Computed values

[LDA] CoIn₂Zr₆ in No. 189 (remark: doubtful: it includes the strain energy of another functional's geometry): ΔEf = -0.29 eV/atom
[PBEsol] La₂LiO₆Re in No. 14: ΔEf = -2.67 eV/atom
[r2SCAN] STe₃W₂ in No. 164 (remark: doubtful: it includes the strain energy of another functional's geometry): ΔEf = -0.23 eV/atom
[SCAN] Al₄SSe₅ in No. 8 (remark: doubtful: it includes the strain energy of another functional's geometry): ΔEf = -1.03 eV/atom